Computed values

## LaMoPO [P4/nmm]
r2SCAN results
plasma frequency: 2.77 eV
rms Fermi velocity: 4.16 ×10⁵ m/s
resistivity times mean free path: 27.8 ×10⁻¹⁶ Ω m²
lowest plasma frequency: 0.31 eV
highest plasma frequency: 3.39 eV
resistivity times mean free path along best axis: 18.6 ×10⁻¹⁶ Ω m²

## Rb₃Mg₂Cl₇ [I4/mmm]
r2SCAN+rVV10 results
shear modulus: 13.9 GPa
Young's modulus: 36.0 GPa
Poisson ratio: 0.30
density: 2.87 g/cm³
hydrostatic bulk modulus: 30.0 GPa
universal anisotropy index: 1.0

## Sr₂Mg₃Ir₂ [C2/m]
r2SCAN results
interband ε2 (0.5 eV): 61
interband ε2 (0.75 eV): 50
interband ε2 (1 eV): 28
interband ε2 (1.25 eV): 22
interband ε2 (1.5 eV): 22
interband ε2 (2 eV): 13

## NdScNpO₆ [P-31c]
r2SCAN results
nearest neighbours (Np–O): 2.06 Å
nearest neighbours (Sc–O): 2.11 Å
nearest neighbours (Nd–O): 2.42 Å

## La₆Ge₂SbSe₃ [C2/m]
r2SCAN+rVV10 results
shear modulus: 37.8 GPa
Young's modulus: 94.9 GPa
Poisson ratio: 0.25
density: 6.10 g/cm³
hydrostatic bulk modulus: 64.2 GPa
universal anisotropy index: 1.2

## RbAgRe₂O₈ [C2/m]
r2SCAN results
volume: 17 Å³ per atom

## RbPuS₄ [P4/nbm]
r2SCAN results
site moments (Pu): 4.75 μB

## BaSrCa2In4 [R-3m]
r2SCAN results
bulk modulus: 32 GPa